First-principles data

| Compound | Space group | System | Functional | Remark | Result |
|---|---|---|---|---|---|
| monoclinic Al$_7$Y$_3$Zn$_4$ | C2/m, no. 12 | Ga on the Zn site (9-fold site), 1 out of 12 | r²SCAN+SOC | - | mean density of states in a window of roughly ±0.4 eV centred on E$_F$ 0.334 states/eV per atom |
| tetragonal BaO$_6$Sc$_2$Sr$_2$ | I4/mmm, no. 139 | neutral Sr self-interstitial, 33-atom simulation cell | r2SCAN | - | maximum change in position of a host atom 0.628 Å |
| monoclinic Al$_4$GaIn$_2$P$_7$ | Cm, no. 8 | neutral In-site vacancy (site 1 of 2), 28-atom simulation cell | PBEsol | - | largest on-site spin moment 0.250 Bohr magnetons |
| trigonal MoRu$_6$W | P$\bar{3}$m1, no. 164 | - | r2SCAN | - | volume per atom 14.0 Å3/atom |
| rhombohedral Al$_2$Cu$_4$Ni | R3m, no. 160 | (11$\bar{2}$0) slab, film 6.6 angstroms in thickness | EV93 | - | E$_{vac}$ − E$_F$ 3.92 eV |
| rhombohedral CuFeO$_3$ | R$\bar{3}$, no. 148 | - | r²SCAN+rVV10 | not the ground state | largest on-site spin moment 1.860 Bohr magnetons |
| hexagonal CuIn | P6$_3$/mmc, no. 194 | - | HSE06 | doubtful | mean density of states in a window of roughly ±0.4 eV centred on E$_F$ 0.341 states/eV per atom |
| ScAg2Zn | P4mm | - | HSE06 | - | mean density of states in a window of roughly ±0.2 eV centred on E$_F$ 0.474 states/eV per atom; average band velocity magnitude at E$_F$ 5.194 10⁵ m/s |
| Ta | Im-3m | - | LAK | - | mean density of states in a window of roughly ±0.4 eV centred on E$_F$ 1.283 states/eV per atom |
| Co5PdNi6 | Cmmm | (010) surface, 5.2 Å film | PBEsol+DMFT | - | largest long-lived d-shell local moment in the paramagnetic state 1.885 Bohr magnetons; largest instantaneous d-electron local moment 1.963 Bohr magnetons |
| tetragonal As$_2$BaSc$_2$ | I4/mmm, no. 139 | (101) slab, film 12.5 angstroms in thickness | r2SCAN | - | mean density of states in a window of roughly ±0.2 eV centred on E$_F$ 1.030 states/eV per atom |
| tetragonal Ga$_4$Mn$_2$Sc | I4/mmm, no. 139 | - | PBEsol | - | volume per atom 14.6 Å3/atom |
| tetragonal AlNbRh$_2$ | P4/mmm, no. 123 | (110) slab, film 4.1 angstroms in thickness | HSE06 | - | E$_{vac}$ − E$_F$ 4.44 eV |
| orthorhombic Ru$_6$Sc$_5$Ti | Cmmm, no. 65 | neutral Ru-site vacancy (next to 6 Ru, 7 Sc and 1 Ti), 36-atom simulation cell | r2SCAN | - | mean density of states in a window of roughly ±0.4 eV centred on E$_F$ 0.709 states/eV per atom |
| La4FeNiO8 | C2/m | - | PBEsol | - | volume per atom 13.3 Å3/atom |
| orthorhombic Al$_3$As$_2$InP$_2$ | Pmm2, no. 25 | - | PBEsol | - | volume per atom 22.8 Å3/atom |
| hexagonal N$_2$NbY | P6$_3$/mmc, no. 194 | (11$\bar{2}$0) slab, film 6.3 angstroms in thickness | PBEsol | - | mean density of states in a window of roughly ±0.2 eV centred on E$_F$ 0.518 states/eV per atom |
| rhombohedral CdPb$_3$S$_5$Sn | R3m, no. 160 | (11$\bar{2}$0) slab, film 8.2 angstroms in thickness | MACE-MPA-0 (machine-learned potential) | - | specific surface energy 0.13 J/m^2 |
| skutterudite As$_{12}$LaRu$_4$ | - | Sn on the As site, 1 out of 24 | PBEsol | - | ΔE$_{sub}$ 1.02 eV |
| BiIn3S6 | P21/m | (010) surface, 7.7 Å film | HISS+SOC | - | electron affinity 4.52 eV |
| monoclinic CaF$_6$Ti | C2/m, no. 12 | (010) slab, film 11.6 angstroms in thickness | r2SCAN | - | electron affinity 4.83 eV |
| tetragonal Hf$_3$Mg$_5$ | P4/mmm, no. 123 | - | r2SCAN | - | formation energy 0.02 eV per atom |
| tetragonal Cl$_5$FRb$_2$Re | I4mm, no. 107 | Se on the Cl site (site 1 of 2), 1 out of 20 | B3LYP | - | calculated largest energy gap near the Fermi level 2.114 eV; calculated HOMO-LUMO gap 2.114 eV; total magnetization of the cell 9 Bohr magnetons; largest on-site spin moment 1.624 Bohr magnetons |
| AgAu$_3$Sc$_2$ | - | film with its surfaces parallel to the (110) planes, ≈12 Å thick, Ag → Zn substitution at the outermost Ag sites | HSE06 | - | E$_{vac}$ − E$_F$ 4.27 eV |
| Sc4AsSb3 | Cmmm | Ge substituting for As, 1 in 4 | PET-OMat-S (machine-learned potential) | - | ΔE$_{sub}$ 1.41 eV |
| PdPtOCl2 | C2/c | - | HSE06 | - | hole conductivity effective mass (directional harmonic mean) 1.677 m0; Pd$_2$OCl$_2$–Pt$_2$OCl$_2$ mixing energy (I41/amd endmembers as reference) -1.215 meV/atom |
| hexagonal CaRh$_3$Sn$_2$ | P6mm, no. 183 | Ta on the Ca site, 1 out of 6 | PBEsol | - | mean density of states in a window of roughly ±0.4 eV centred on E$_F$ 0.497 states/eV per atom |
| monoclinic HfSTe | P2$_1$/m, no. 11 | nanosheet, 2 layers thick | r²SCAN+D3(BJ) | - | mean nearest-neighbour (NN) spacing 2.644 Å; thickness t measured between outermost atomic centres 10.32 Å; average interlayer spacing 6.686 Å |
| monoclinic HfS$_8$Ti$_2$Zr | C2/m, no. 12 | nanosheet, 2 layers thick | LDA | - | electron affinity 5.97 eV |
| orthorhombic CdHg$_3$Se$_4$ | Pmn2$_1$, no. 31 | - | sX-LDA | - | calculated E$_{gap}$ 0.18 eV |
| trigonal C$_2$Hf$_5$N$_4$V | P3m1, no. 156 | neutral N-site vacancy (site 4 of 4), 48-atom simulation cell | r2SCAN | - | mean radial displacement of the defect's first coordination shell (positive outward) 0.074 Å; maximum change in position of a host atom 0.150 Å |
| RuPtNi2Al4 | P4/mmm | Ag substituting for Pt, 1 in 4 | HSE06 | doubtful: it includes the strain energy of another functional's geometry | ΔE$_{sub}$ 2.94 eV |